According to r²SCAN with half a core hole, an O atom (neighbours Zn at 1.84 Å (which has 4 O), Zn at 1.85 Å (4 O), Zn at 1.94 Å (4 O)) in amorphous Ga-Zn-O with Ga:Zn = 1:1 (quenched structure 1, no defects, broadening of 1 eV, energy axis shifted so the ZnO peak matches experiment) (remark: not checked against measurements; a learned potential made the glass) has an O K-edge σ_abs at peak 1 of 4 of 1.06 Mb, a X-ray absorption cross-section σ at the 2nd of 4 O K-edge peaks of 1.01 Mb, an oxygen K-edge X-ray absorption cross section at peak 3 of 4 of 0.54 Mb and an oxygen K-edge X-ray absorption cross section at peak 4 of 4 of 0.46 Mb.
At the LAK with a full core hole on r²SCAN geometries level, an O atom (neighbours Ga at 1.88 Å (which has 4 O), Ga at 1.98 Å (5 O), In at 2.20 Å (5 O), In at 2.61 Å (5 O); 2.25 Å from the defect) at an O vacancy (charge 0; the missing O was bonded to 3 In and 1 Ga; nearest metals In at 1.7 Å, In at 2.0 Å, In at 2.4 Å, Ga at 2.4 Å and Ga at 3.4 Å) in amorphous In-Ga oxide (In:Ga = 1:1) (1 eV broadening, energy scale calibrated to ZnO's measured peak) (remark: not checked against measurements; a learned potential made the glass) shows an O K-edge σ_abs at peak 1 of 3 of 0.84 Mb, a X-ray absorption cross-section σ at the 2nd of 3 O K-edge peaks of 0.97 Mb and an oxygen K-edge X-ray absorption cross section at peak 3 of 3 of 0.33 Mb.
According to r²SCAN with half a core hole, an O atom (of a hydroxyl; neighbours Zn at 2.06 Å (which has 4 O), In at 2.23 Å (5 O), In at 2.42 Å (6 O); H at 0.978 Å; 0.98 Å from the defect) at interstitial H (charge +1; as a hydroxyl; nearest metals Zn at 2.5 Å, In at 2.7 Å, In at 2.8 Å, In at 3.2 Å and In at 3.2 Å) in amorphous In-Ga-Zn oxide (In:Ga:Zn = 2:1:1) (1 eV broadening, energy scale calibrated to ZnO's measured peak) (remark: not checked against measurements; a learned potential made the glass) has an O K-edge σ_abs at peak 1 of 2 of 1.29 Mb and a X-ray absorption cross-section σ at the 2nd of 2 O K-edge peaks of 0.50 Mb.
According to LAK with a full core hole on r²SCAN geometries, an O atom (neighbours Zn at 1.84 Å (which has 3 O), Zn at 1.85 Å (4 O), Zn at 1.96 Å (4 O)) in reduced-density amorphous InGaZnO4 (ρ = 4.75 g cm⁻³) (quenched structure 6, no defects, broadening of 1 eV, energy axis shifted so the ZnO peak matches experiment) (remark: not checked against measurements; a learned potential made the glass) has an O K-edge σ_abs at peak 1 of 2 of 0.89 Mb and a X-ray absorption cross-section σ at the 2nd of 2 O K-edge peaks of 0.65 Mb.
According to LAK with a full core hole on r²SCAN geometries, an O atom (neighbours Ga at 1.86 Å (which has 4 O), Ga at 1.92 Å (5 O), In at 2.13 Å (5 O)) in amorphous indium gallium zinc oxide with an atomic ratio of In:Ga:Zn = 1:3:2 (quenched structure 7, no defects, broadening of 1 eV, energy axis shifted so the ZnO peak matches experiment) (remark: not checked against measurements; a learned potential made the glass) has an oxygen K-shell absorption cross-section σ at the spectrum's only peak of 1.60 Mb.
According to r²SCAN with half a core hole, an O atom (neighbours Ga at 1.82 Å (which has 4 O), In at 2.12 Å (6 O), In at 2.15 Å (6 O)) in amorphous In-Ga-O with In:Ga = 1:2 (quenched structure 6, no defects, broadening of 1 eV, energy axis shifted so the ZnO peak matches experiment) (remark: not checked against measurements; a learned potential made the glass) has an O K-edge σ_abs at peak 1 of 5 of 1.04 Mb, a X-ray absorption cross-section σ at the 2nd of 5 O K-edge peaks of 1.01 Mb, an oxygen K-edge X-ray absorption cross section at peak 3 of 5 of 0.83 Mb, an oxygen K-edge X-ray absorption cross section at peak 4 of 5 of 0.57 Mb and an oxygen K-edge X-ray absorption cross section at peak 5 of 5 of 0.49 Mb.
At the r²SCAN with half a core hole level, an O atom (neighbours Ga at 1.82 Å (which has 4 O), Ga at 1.88 Å (4 O), In at 2.23 Å (6 O); 1.76 Å from the defect) at an O vacancy (charge +2; the missing O was bonded to 1 In and 2 Ga; nearest metals Ga at 1.9 Å, Ga at 2.3 Å, In at 2.5 Å, In at 3.0 Å and Ga at 3.2 Å) in amorphous indium gallium zinc oxide with an atomic ratio of In:Ga:Zn = 2:3:1 (smeared by 1 eV, energy axis anchored to the peak position measured for ZnO) (remark: not checked against measurements; a learned potential made the glass) shows an O K-edge σ_abs at peak 1 of 3 of 1.37 Mb, a X-ray absorption cross-section σ at the 2nd of 3 O K-edge peaks of 0.82 Mb and an oxygen K-edge X-ray absorption cross section at peak 3 of 3 of 0.42 Mb.
According to r²SCAN with half a core hole, an O atom (of a hydroxyl; neighbours In at 2.08 Å (which has 5 O), In at 2.10 Å (5 O); H at 0.997 Å; 1.0 Å from the defect) at interstitial H (charge +1; as a hydroxyl; nearest metals Zn at 2.5 Å, In at 2.6 Å, In at 2.7 Å, In at 3.1 Å and Zn at 3.1 Å) in amorphous In-Zn-O with In:Zn = 2:1 (smeared by 1 eV, energy axis anchored to the peak position measured for ZnO) (remark: not checked against measurements; a learned potential made the glass; includes a lasting rearrangement of the glass) has an O K-edge σ_abs at peak 1 of 2 of 0.66 Mb and a X-ray absorption cross-section σ at the 2nd of 2 O K-edge peaks of 1.56 Mb.